DFT results

We ran PBEsol on Bi-doped anatase TiO2 with 1 Bi on the Ti sublattice and 1 H at interstitial sites per 16 f.u. (relaxed to zero stress, lowest-energy configuration sampled) (remark: the same calculation in r2SCAN+rVV10 missed its lab check; the rutile cell can't hold a distortion that may lower it; these methods wrongly put other TiO2 phases below rutile) and found that its energy relative to the rutile phase is -40.0 meV per formula unit.
When TiO2 (anatase, 12 f.u.) with Ti partially replaced by 4 Zn and 8 Sb (relaxed to zero stress, lowest-energy configuration sampled) is calculated with r²SCAN+rVV10 (remark: this method missed its lab check; these methods wrongly put other TiO2 phases below rutile), the energy relative to the rutile phase is 392.7 meV per formula unit.
We ran HSE06 on r²SCAN+rVV10 geometries on TiO2 (anatase, 16 f.u.) with Ti partially replaced by 1 Sc and 1 P (relaxed to zero stress, lowest-energy configuration sampled) (remark: the same calculation in r2SCAN+rVV10 missed its lab check; these methods wrongly put other TiO2 phases below rutile) and found that its energy relative to the rutile phase is -108.5 meV per formula unit.
When α-PbO2-type TiO2 with 2 Ga and 1 W both substituting for Ti per 16 formula units (relaxed to zero stress, lowest-energy configuration sampled) is calculated with HSE06 on r²SCAN+rVV10 geometries (remark: the same calculation in r2SCAN+rVV10 missed its lab check; these methods wrongly put other TiO2 phases below rutile; the α-PbO2-type cell's phonons weren't tested), the energy relative to the rutile phase is 2.0 meV per formula unit.